DFT results

| formula | case | functional | remark | ΔEr for forming the adsorbed products from the non-interacting reactants [eV] |
|---|---|---|---|---|
| amorphous HfO2 surface with an OH density of 6.7 nm⁻² | reaction SiMe3(NHSiMe3) → SiMe3* + NHSiMe3* (with one of the surface's OH pulled off it and onto the Si, so that the unit has no bond to the surface; SiMe3(NHSiMe3) = hexamethyldisilazane), 1.19 nm² of surface per supercell | r²SCAN+rVV10 | not checked against measurements; a product has no bond to the surface, and might desorb; one patch of a glass that a learned potential made | -0.89 |